Q: What does DFT (r2SCAN) give for L12 FePd$_3$?
A: The number of 3d electrons per iron atom in filled states is 6.3, the centre of gravity of the occupied Fe 3d states with respect to the Fermi energy is -4.13 eV, the number of 4d electrons per palladium atom in filled states is 9.3 and the centre of gravity of the occupied Pd 4d states with respect to the Fermi energy is -3.00 eV.

Task: estimate the r2SCAN+rVV10 result for C$_{19}$H$_{12}$F$_5$NO$_2$S (P$\bar{1}$, #2).
Answer: number of 2p electrons per nitrogen atom in filled states 3.9, nitrogen 2p band centre (filled states only, valence band top at zero) -5.65 eV, number of 3p electrons per sulfur atom in filled states 1.5, sulfur 3p band centre (filled states only, valence band top at zero) -7.65 eV, number of 2p electrons per fluorine atom in filled states 5.2 and fluorine 2p band centre (filled states only, valence band top at zero) -6.69 eV

Task: estimate the DFT (r2SCAN) result for La$_4$IrAg$_2$ (C2/m, #12).
Answer: number of 4d electrons per silver atom in filled states 9.7 and centre of gravity of the occupied Ag 4d states with respect to the Fermi energy -5.26 eV

Task: estimate the DFT (r2SCAN) result for PdCuGa2 (P4/mmm).
Answer: number of 4d electrons per palladium atom in filled states 9.3, centre of gravity of the occupied Pd 4d states with respect to the Fermi energy -3.89 eV, number of 3d electrons per copper atom in filled states 9.7, centre of gravity of the occupied Cu 3d states with respect to the Fermi energy -3.73 eV, number of 4s electrons per gallium atom in filled states 1.1 and centre of gravity of the occupied Ga 4s states with respect to the Fermi energy -7.36 eV

Task: estimate the DFT (r2SCAN) result for PdRhTe (P2$_1$/m, #11).
Answer: number of 5p electrons per tellurium atom in filled states 3.9 and centre of gravity of the occupied Te 5p states with respect to the Fermi energy -5.35 eV

Q: What does DFT (r2SCAN) give for Cs3K2CeF9 (P-3m1)?
A: The number of 4f electrons per cerium atom in filled states is 0.8, the cerium 4f band centre (filled states only, valence band top at zero) is -2.60 eV, the number of 2p electrons per fluorine atom in filled states is 5.6 and the fluorine 2p band centre (filled states only, valence band top at zero) is -1.91 eV.

Q: What does r2SCAN+rVV10 give for C$_6$H$_8$MnN$_8$O$_4$ (Pnnm, #58)?
A: The number of 3d electrons per manganese atom in filled states is 5.2, the manganese 3d band centre (filled states only, valence band top at zero) is -1.96 eV, the number of 2p electrons per carbon atom in filled states is 2.0, the carbon 2p band centre (filled states only, valence band top at zero) is -6.74 eV, the number of 2p electrons per oxygen atom in filled states is 4.7 and the oxygen 2p band centre (filled states only, valence band top at zero) is -5.49 eV.

Task: estimate the r2SCAN+rVV10 result for C6H16Cl6N4O4Re (P-1).
Answer: number of 2p electrons per nitrogen atom in filled states 3.2, nitrogen 2p band centre (filled states only, valence band top at zero) -6.69 eV, number of 1s electrons per hydrogen atom in filled states 0.4, hydrogen 1s band centre (filled states only, valence band top at zero) -7.77 eV, number of 5d electrons per rhenium atom in filled states 4.9 and rhenium 5d band centre (filled states only, valence band top at zero) -2.92 eV

Task: estimate the DFT (r2SCAN) result for Ca2Ag5Zn (Cmcm).
Answer: number of 4d electrons per silver atom in filled states 9.9, centre of gravity of the occupied Ag 4d states with respect to the Fermi energy -4.92 eV, number of 3d electrons per zinc atom in filled states 10 and centre of gravity of the occupied Zn 3d states with respect to the Fermi energy -7.41 eV

Task: estimate the DFT (r2SCAN) result for Sc2Co3Si4 (Cmce).
Answer: number of 3d electrons per scandium atom in filled states 2.0, centre of gravity of the occupied Sc 3d states with respect to the Fermi energy -2.40 eV, number of 3d electrons per cobalt atom in filled states 8.0, centre of gravity of the occupied Co 3d states with respect to the Fermi energy -1.95 eV, number of 3p electrons per silicon atom in filled states 3.0 and centre of gravity of the occupied Si 3p states with respect to the Fermi energy -3.98 eV

Task: estimate the r2SCAN+rVV10 result for Sr3P2S8 (R-3c).
Answer: number of 3p electrons per phosphorus atom in filled states 2.8, number of 3p electrons per sulfur atom in filled states 4.9 and sulfur 3p band centre (filled states only, valence band top at zero) -1.90 eV

Q: What does r2SCAN+rVV10 give for C$_4$H$_6$S$_4$ (P2$_1$/c, #14)?
A: The number of 2p electrons per carbon atom in filled states is 3.2, the number of 1s electrons per hydrogen atom in filled states is 0.6, the hydrogen 1s band centre (filled states only, valence band top at zero) is -5.44 eV, the number of 3p electrons per sulfur atom in filled states is 4.1 and the sulfur 3p band centre (filled states only, valence band top at zero) is -2.79 eV.

Q: What does DFT (r2SCAN) give for Na$_2$Cu$_2$MnS$_4$ (C2/m, #12)?
A: The number of 3d electrons per copper atom in filled states is 9.6, the centre of gravity of the occupied Cu 3d states with respect to the Fermi energy is -2.42 eV, the number of 3d electrons per manganese atom in filled states is 5.3, the centre of gravity of the occupied Mn 3d states with respect to the Fermi energy is -3.36 eV, the number of 3p electrons per sulfur atom in filled states is 5.0 and the centre of gravity of the occupied S 3p states with respect to the Fermi energy is -3.27 eV.

Q: What does r2SCAN+rVV10 give for LiInThCl$_6$ (P$\bar{3}$1c, #163)?
A: The number of 3p electrons per chlorine atom in filled states is 5.4 and the chlorine 3p band centre (filled states only, valence band top at zero) is -2.80 eV.

Q: What does DFT (r2SCAN) give for Ca$_4$Pt$_3$Ag (Pmm2, #25)?
A: The number of 5d electrons per platinum atom in filled states is 9.5, the centre of gravity of the occupied Pt 5d states with respect to the Fermi energy is -2.62 eV, the number of 4d electrons per silver atom in filled states is 9.9 and the centre of gravity of the occupied Ag 4d states with respect to the Fermi energy is -5.35 eV.

Task: estimate the DFT (r2SCAN) result for Sr2InAl7 (P-4m2).
Answer: number of 5s electrons per indium atom in filled states 1.0, centre of gravity of the occupied In 5s states with respect to the Fermi energy -6.30 eV, number of 5p electrons per indium atom in filled states 2.3, centre of gravity of the occupied In 5p states with respect to the Fermi energy -3.54 eV, number of 3p electrons per aluminum atom in filled states 2.4 and centre of gravity of the occupied Al 3p states with respect to the Fermi energy -3.13 eV